{"compound": "3C-silicon carbide", "system": "gold incorporated on the silicon sublattice, 3C polytype, charge -1, spin 1, about C3v symmetry, nucleus: Au with 4 C at 2.11 to 2.14 Å, part of the defect and with the most spin", "method": "DD-PBE0 on HSE06 geometries", "remark": "the ground state is unsure", "site spin magnetisation (Voronoi-cell integration) [electrons]": 0.419}